Task: estimate the BEEF-vdW on rev-vdW-DF2 geometries result for an ordered monolayer of the carboxylic acid C13H26O2 (R-COOH → RCOO* + ½ H2, R = dodecyl) on bare Ru(101̄0) substrate (remark: not checked against measurements; a small difference, which magnifies errors).
Answer: energy change per molecule added on taking the packing density from 3.49 to 4.36 per nm² (negative if energy is released) -2.6 eV

Task: estimate the r2SCAN+rVV10 on rev-vdW-DF2 geometries result for an ordered monolayer of the phosphonic acid C8H19O3P (R-PO(OH)2 → RPO3H* + H*, R = octyl, H* on a surface anion) on pristine (110) face of RuO₂ (remark: not checked against measurements; r2SCAN+rVV10's magnetism here may be an artefact; a small difference, which magnifies errors; at one density or more, without spin, though the layer may be magnetic).
Answer: energy change per molecule added on taking the packing density from 2.55 to 3.40 per nm² (negative if energy is released) -2.3 eV

Q: What does BEEF-vdW on rev-vdW-DF2 geometries give for an ordered monolayer of the carboxylic acid C11H5F17O2 (R-COOH → RCOO* + ½ H2, R = 1H,1H,2H,2H-perfluorodecyl) on bare Nb(110) substrate (remark: not checked against measurements; a small difference, which magnifies errors; at one density or more, a carboxylate has bent over, and binds through its carbon too)?
A: The energy change per molecule added on taking the packing density from 2.61 to 3.26 per nm² (negative if energy is released) is -4.8 eV and the energy change per molecule added on taking the packing density from 3.26 to 3.72 per nm² (negative if energy is released) is -2.6 eV.

Task: estimate the r2SCAN+rVV10 on rev-vdW-DF2 geometries result for an ordered monolayer of the phosphonic acid C18H39O3P (R-PO(OH)2 → RPO3H* + H*, R = octadecyl, H* on a surface anion) on bare α-Al₂O₃(11̄02) slab (remark: not checked against measurements; a small difference, which magnifies errors; at one density or more, protons moved, so the layer isn't quite the equation's product).
Answer: energy change per molecule added on taking the packing density from 2.74 to 4.11 per nm² (negative if energy is released) -6.3 eV

Q: What does BEEF-vdW on rev-vdW-DF2 geometries give for an ordered monolayer of the thiol C6HF5S (R-SH → RS* + ½ H2, R = pentafluorophenyl) on bare TiN(100) (remark: not checked against measurements; a small difference, which magnifies errors)?
A: The energy change per molecule added on taking the packing density from 2.80 to 3.20 per nm² (negative if energy is released) is -1.0 eV and the energy change per molecule added on taking the packing density from 3.20 to 3.74 per nm² (negative if energy is released) is -1.1 eV.

Task: estimate the r2SCAN+rVV10 on rev-vdW-DF2 geometries result for an ordered monolayer of the thiol C6H6S (R-SH → RS* + ½ H2, R = phenyl) on bare Cu(110) substrate (remark: not checked against measurements; without the metal adatoms that real thiolates bind; a thicker slab binds a little more weakly; a small difference, which magnifies errors).
Answer: energy change per molecule added on taking the packing density from 3.72 to 4.46 per nm² (negative if energy is released) -0.8 eV

Task: estimate the BEEF-vdW on rev-vdW-DF2 geometries result for an ordered monolayer of the phosphonic acid C11H26NO3P (R-PO(OH)2 → RPO3H* + ½ H2, R = 11-aminoundecyl) on bare Ag(111) substrate (remark: not checked against measurements; a small difference, which magnifies errors).
Answer: energy change per molecule added on taking the packing density from 3.47 to 3.97 per nm² (negative if energy is released) -1.7 eV and energy change per molecule added on taking the packing density from 3.97 to 4.63 per nm² (negative if energy is released) -0.1 eV

Q: What does BEEF-vdW on rev-vdW-DF2 geometries give for an ordered monolayer of the thiol C4H10S (R-SH → RS* + H*, R = butyl, H* on a surface anion) on pristine (101̄0) face of GaN (remark: not checked against measurements; a small difference, which magnifies errors)?
A: The energy change per molecule added on taking the packing density from 2.43 to 3.04 per nm² (negative if energy is released) is -2.5 eV and the energy change per molecule added on taking the packing density from 3.04 to 4.06 per nm² (negative if energy is released) is -2.7 eV.

Task: estimate the optB88-vdW on rev-vdW-DF2 geometries result for an ordered monolayer of the alkyne C20H38 (C-H* + R-C≡CH → C-CH=CHR*, R = octadecyl) on diamond(111) surface whose top C atoms each carry one H (remark: not checked against measurements; a small difference, which magnifies errors).
Answer: energy change per molecule added on taking the packing density from 3.65 to 4.56 per nm² (negative if energy is released) -3.5 eV and energy change per molecule added on taking the packing density from 4.56 to 5.21 per nm² (negative if energy is released) -3.6 eV

Q: What does BEEF-vdW on rev-vdW-DF2 geometries give for an ordered monolayer of the carboxylic acid C5H10O2 (R-COOH → RCOO* + ½ H2, R = butyl) on bare CoSi2(111), ending in a Si-Co-Si trilayer (remark: not checked against measurements; a small difference, which magnifies errors; at one density or more, includes a rearrangement of the surface)?
A: The energy change per molecule added on taking the packing density from 4.10 to 5.47 per nm² (negative if energy is released) is 1.7 eV.

Task: estimate the optB88-vdW on rev-vdW-DF2 geometries result for an ordered monolayer of the carboxylic acid C13H26O2 (R-COOH → RCOO* + H*, R = dodecyl, H* on a surface anion) on bare tetragonal SrTiO3(001), SrO-ended (remark: not checked against measurements; a small difference, which magnifies errors; at one density or more, includes a rearrangement of the surface).
Answer: energy change per molecule added on taking the packing density from 3.30 to 4.95 per nm² (negative if energy is released) -3.0 eV

Task: estimate the BEEF-vdW on rev-vdW-DF2 geometries result for an ordered monolayer of the carboxylic acid C11H5F17O2 (R-COOH → RCOO* + H*, R = 1H,1H,2H,2H-perfluorodecyl, H* on a surface anion) on unpassivated (101̄0) face of wurtzite ZnO (remark: not checked against measurements; a small difference, which magnifies errors).
Answer: energy change per molecule added on taking the packing density from 1.99 to 2.39 per nm² (negative if energy is released) -3.1 eV and energy change per molecule added on taking the packing density from 2.39 to 2.98 per nm² (negative if energy is released) -3.5 eV

Task: estimate the optB88-vdW on rev-vdW-DF2 geometries result for an ordered monolayer of the carboxylic acid C8H8O2 (R-COOH → RCOO* + ½ H2, R = benzyl) on bare Ta(110) substrate (remark: not checked against measurements; a small difference, which magnifies errors; at one density or more, a carboxylate has bent over, and binds through its carbon too).
Answer: energy change per molecule added on taking the packing density from 3.72 to 4.35 per nm² (negative if energy is released) -2.3 eV and energy change per molecule added on taking the packing density from 4.35 to 5.21 per nm² (negative if energy is released) -1.3 eV

Task: estimate the r2SCAN+rVV10 on rev-vdW-DF2 geometries result for an ordered monolayer of the thiol C11H25NS (R-SH → RS* + H*, R = 11-aminoundecyl, H* on a surface anion) on bare (1̄11)-oriented monoclinic ZrO₂ surface (remark: not checked against measurements; a small difference, which magnifies errors; at one density or more, protons moved, so the layer isn't quite the equation's product).
Answer: energy change per molecule added on taking the packing density from 2.25 to 4.51 per nm² (negative if energy is released) -1.8 eV

Q: What does BEEF-vdW on rev-vdW-DF2 geometries give for an ordered monolayer of the thiol C18H38S (R-SH → RS* + ½ H2, R = octadecyl) on bare WC(0001), ending in W (remark: not checked against measurements; a small difference, which magnifies errors)?
A: The energy change per molecule added on taking the packing density from 3.90 to 4.55 per nm² (negative if energy is released) is -2.5 eV and the energy change per molecule added on taking the packing density from 4.55 to 5.47 per nm² (negative if energy is released) is -0.3 eV.

Task: estimate the r2SCAN+rVV10 on rev-vdW-DF2 geometries result for an ordered monolayer of the alkene C13H27N (Si-H* + R-CH=CH2 → Si-CH2CH2R*, R = 11-aminoundecyl) on Si(111) with a full monolayer of atomic H in atop positions (remark: not checked against measurements; a small difference, which magnifies errors).
Answer: energy change per molecule added on taking the packing density from 3.13 to 3.91 per nm² (negative if energy is released) -3.1 eV and energy change per molecule added on taking the packing density from 3.91 to 5.21 per nm² (negative if energy is released) -0.3 eV

Task: estimate the optB88-vdW on rev-vdW-DF2 geometries result for an ordered monolayer of the carboxylic acid C13H10O2 (R-COOH → RCOO* + H*, R = biphenyl-4-yl, H* on a surface anion) on adsorbate-free rutile-type TiO₂(110) (remark: not checked against measurements; sensitive to the slab's thickness; a small difference, which magnifies errors).
Answer: energy change per molecule added on taking the packing density from 2.61 to 3.49 per nm² (negative if energy is released) -2.3 eV